DFT results

We ran CCSD(T)//ωB97X-D3(BJ) on the gas-phase formation of RhH(CO)₂ and BH₂Cl from RhCl(CO)₂ and BH₃ via ligand exchange (remark: not checked against measurements; its basis overbinds saddles with such heavy atoms, so the barrier is probably too low) and found that its transition-state enthalpy at 298 K (relative to the separated reactants, singlet path, step 2 of 2) is -127.9 kJ/mol. When the gas-phase abstraction pathway from MoO₂I₂ + H to MoO₂I + HI is calculated with ωB97M-V//ωB97X-D3(BJ) (remark: this method missed its lab check on activation energies; the saddle lies below the separated products; part of the path wasn't followed, so the barrier may be higher; a far lower saddle may exist), the transition-state enthalpy at 298 K (relative to the separated reactants, doublet path) is -64.7 kJ/mol. When the gas-phase oxidative addition RuH2(PF3)3 + H2 → RuH4(PF3)3 is calculated with PW6B95-D3(BJ)//ωB97X-D3(BJ) (remark: the same calculation in ωB97M-V missed its lab check on activation energies), the transition-state enthalpy at 298 K (relative to the separated reactants, singlet path, step 2 of 2) is -44.7 kJ/mol. When the insertion reaction SiH₂(CH₃)₂ + SiH₂ → CH₃SiH(CH₃)SiH₃ in the gas phase is calculated with ωB97M-V//ωB97X-D3(BJ) (remark: this method missed its lab check on activation energies; a lower saddle may exist), the transition-state enthalpy at 298 K (relative to the separated reactants, singlet path, step 2 of 2) is -60.1 kJ/mol. We ran PW6B95-D3(BJ)//ωB97X-D3(BJ) on the abstraction reaction Ta(CH₃)₃Cl₂ + SiH₃ → Ta(CH₃)₃Cl + SiH₃Cl in the gas phase (remark: the same calculation in ωB97M-V missed its lab check on activation energies; part of the path wasn't followed, so the barrier may be higher; strong spin-orbit coupling is left out) and found that its transition-state enthalpy at 298 K (relative to the separated reactants, doublet path) is -23.2 kJ/mol. When the gas-phase reaction HfCpCl3 + Si(NH2)4 → Hf(NH2)Cl3 + Si(NH2)3(cyclo[CHCHCHCHCH]) (second reactant: a molecular model of an amino group; surface modeled: silicon nitride) is calculated with PBE0-D3(BJ)//ωB97X-D3(BJ) (remark: not checked against measurements; another of the model's groups binds in the highest saddle, which may lie too low), the transition-state enthalpy at 298 K (relative to the separated reactants, singlet path, step 2 of 2) is 70.3 kJ/mol. We ran PBE0-D3(BJ)//ωB97X-D3(BJ) (ωB97X-V for some structures) on the gas-phase oxidative addition Ru(PhEt) + H2 → RuH2(PhEt) (PhEt: ethylbenzene) (remark: the same calculation in ωB97M-V missed its lab check on activation energies; DFT didn't confirm the whole path) and found that its transition-state enthalpy at 298 K (relative to the separated reactants, triplet path, step 2 of 2) is -67.1 kJ/mol. When the gas-phase ligand exchange CoCp2 + AlCl3 → CoCpCl + AlCpCl2 is calculated with PW6B95-D3(BJ)//ωB97X-D3(BJ) (remark: not checked against measurements; spin-contaminated), the transition-state enthalpy at 298 K (relative to the separated reactants, doublet path, step 2 of 2) is -26.8 kJ/mol. When the gas-phase ligand exchange MoH2Cp2 + AlCl3 → MoH2CpCl + AlCpCl2 is calculated with PW6B95-D3(BJ)//ωB97X-D3(BJ) (remark: not checked against measurements), the transition-state enthalpy at 298 K (relative to the separated reactants, singlet path, step 1 of 2) is 39.8 kJ/mol. When the gas-phase reaction Si(CH3)3(N(CH3)2) + Si(NH2)4 → Si(CH3)3(NH2) + Si(NH2)3(N(CH3)2) (second reactant: a molecular model of an amino group; surface modeled: silicon nitride) is calculated with PW6B95-D3(BJ)//ωB97X-D3(BJ) (remark: not checked against measurements), the transition-state enthalpy at 298 K (relative to the separated reactants, singlet path, step 2 of 2) is 100.5 kJ/mol. We ran ωB97M-V//ωB97X-D3(BJ) on the gas-phase silylation Rh(CH2CHCH2)(CO)2 + Si2H6 → Rh(SiH3)(CO)2 + SiH3CH2CHCH2 (remark: not checked against measurements) and found that its transition-state enthalpy at 298 K (relative to the separated reactants, singlet path, step 1 of 2) is 27.6 kJ/mol. We ran PW6B95-D3(BJ)//ωB97X-D3(BJ) on the gas-phase formation of Rh(SiCl₃)(CO)₂ and SiCl₄ from RhCl(CO)₂ and Si₂Cl₆ by silylation (remark: not checked against measurements) and found that its transition-state enthalpy at 298 K (relative to the separated reactants, singlet path, step 1 of 2) is -21.3 kJ/mol. We ran PW6B95-D3(BJ)//ωB97X-D3(BJ) on the gas-phase reaction RuCp2 + SiF(OSiH3)3 → RuCpF + Si(OSiH3)3(cyclo[CHCHCHCHCH]) (second reactant: a molecular model of a fluoride; surface modeled: silica) (remark: not checked against measurements) and found that its transition-state enthalpy at 298 K (relative to the separated reactants, singlet path, step 1 of 2) is 225.9 kJ/mol. When the oxidative addition reaction Ni(CO)₃ + HI → NiHI(CO)₃ in the gas phase is calculated with PBE0-D3(BJ)//ωB97X-D3(BJ) (remark: the same calculation in ωB97M-V missed its lab check on activation energies; one step's saddle wasn't found in DFT), the transition-state enthalpy at 298 K (relative to the separated reactants, singlet path, step 2 of 2) is 4.6 kJ/mol. When the gas-phase ligand exchange TiCpCl3 + Al(CH3)3 → Ti(CH3)CpCl2 + Al(CH3)2Cl is calculated with ωB97M-V//ωB97X-D3(BJ) (remark: not checked against measurements), the transition-state enthalpy at 298 K (relative to the separated reactants, singlet path, step 1 of 2) is -3.4 kJ/mol. When the gas-phase formation of MoH(O)Cl₂ and BH₂Cl from MoOCl₃ and BH₃ via ligand exchange is calculated with CCSD(T)//ωB97X-D3(BJ) (remark: not checked against measurements; its basis overbinds saddles with such heavy atoms, so the barrier is probably too low), the transition-state enthalpy at 298 K (relative to the separated reactants, doublet path, step 2 of 2) is -66.0 kJ/mol. We ran PBE0-D3(BJ)//ωB97X-D3(BJ) on the gas-phase ligand-transfer reaction leading from WF₆ + Al(N(CH₃)₂)3 to W(N(CH₃)₂)F₅ + Al(N(CH₃)₂)2F (remark: not checked against measurements) and found that its transition-state enthalpy at 298 K (relative to the separated reactants, singlet path, step 2 of 2) is -87.2 kJ/mol. When Rh(acac) + Si₂H₆ → Rh(SiH₃)₂(acac) (oxidative addition, gas phase) (acac: acetylacetonate) is calculated with r2SCAN-D4//ωB97X-D3(BJ) (remark: the same calculation in ωB97M-V missed its lab check on activation energies; a ground state's spin is unsure; one step's saddle wasn't found in DFT), the transition-state enthalpy at 298 K (relative to the separated reactants, singlet path, step 2 of 2) is -278.1 kJ/mol. We ran PW6B95-D3(BJ)//ωB97X-D3(BJ) on the gas-phase ligand exchange Ni(EtCp)2 + AlH3 → NiH(EtCp) + AlH2(EtCp) (remark: not checked against measurements) and found that its transition-state enthalpy at 298 K (relative to the separated reactants, triplet path, step 1 of 2) is -17.2 kJ/mol. We ran r2SCAN-D4//ωB97X-D3(BJ) on the addition reaction MoO₂Cl₂ + HCHO → Mo(HCOO)(OH)Cl₂ in the gas phase (remark: not checked against measurements) and found that its transition-state enthalpy at 298 K (relative to the separated reactants, singlet path, step 2 of 2) is 165.8 kJ/mol. When the gas-phase reaction NH3 + Si(OH)3(Si(OH)3) → SiH(OH)3 + Si(OH)3(NH2) (second reactant: a molecular model of an oxygen vacancy, which is an Si-Si bond; surface modeled: silica) is calculated with ωB97M-V//ωB97X-D3(BJ) (remark: not checked against measurements; another of the model's groups binds in the highest saddle, which may lie too low; one step's saddle wasn't found in DFT), the transition-state enthalpy at 298 K (relative to the separated reactants, singlet path, step 1 of 2) is 74.1 kJ/mol. We ran PBE0-D3(BJ)//ωB97X-D3(BJ) on the gas-phase oxidative addition Rh(C2H4)Cp + H2 → RhH2(C2H4)Cp (remark: the same calculation in ωB97M-V missed its lab check on activation energies) and found that its transition-state enthalpy at 298 K (relative to the separated reactants, singlet path, step 2 of 2) is -68.9 kJ/mol. We ran CCSD(T)//ωB97X-D3(BJ) on the insertion reaction MoOCl₃ + SiH₂ → MoO(SiH₂Cl)Cl₂ in the gas phase (remark: the same calculation in ωB97M-V missed its lab check on activation energies; its basis overbinds saddles with such heavy atoms, so the barrier is probably too low) and found that its transition-state enthalpy at 298 K (relative to the separated reactants, doublet path, step 2 of 2) is -217.5 kJ/mol. When the abstraction reaction CoCl₂ + CH₃ → CoCl + CH₃Cl in the gas phase is calculated with r2SCAN-D4//ωB97X-D3(BJ) (remark: the same calculation in ωB97M-V missed its lab check on activation energies; the saddle lies below the separated products; part of the path wasn't followed, so the barrier may be higher), the transition-state enthalpy at 298 K (relative to the separated reactants, triplet path) is -16.4 kJ/mol.